c-In₂O₃, nitrogen-for-oxygen substitution, charge 0, spin 1/2, about C1 symmetry, nucleus: In with 5 O at 2.17 to 2.21 Å and 1 N at 2.19 Å, 2.19 Å from the atom with the most spin; DD-PBE0 on HSE06 geometries; quadrupole coupling eQVzz/h of ¹¹⁵In: 178 MHz; net spin on the atom (in its Voronoi cell): -0.003 electrons
InGaZnO₄ (P2/m), oxygen self-interstitial next to a silicon-for-gallium substitution, Ga and Zn ordered in rows, charge 0, spin 1/2, about C1 symmetry, nucleus: In with 6 O at 2.14 to 2.26 Å, 3.59 Å from the atom with the most spin; HSE06 (remark: this charge is never the stable one; the sign means little, as η is near 1); quadrupole coupling eQVzz/h of ¹¹⁵In: -174 MHz; field-gradient asymmetry η: 0.93
4H-SiC, indium-for-silicon substitution, 4H polytype, charge 0, spin 1/2, on the hexagonal site of Si, about C1 symmetry, nucleus: In with 4 C at 2.10 to 2.18 Å, part of the defect, 2.18 Å from the atom with the most spin; PBEsol on HSE06 geometries; quadrupole coupling eQVzz/h of ¹¹⁵In: 225 MHz; net spin on the atom (in its Voronoi cell): 0.036 electrons